Q: What does DFT (r2SCAN) give for PdPt<sub>9</sub>Ga<sub>2</sub> (P4/mmm, tetragonal)?
A: The heat of formation is -0.30 eV atom⁻¹.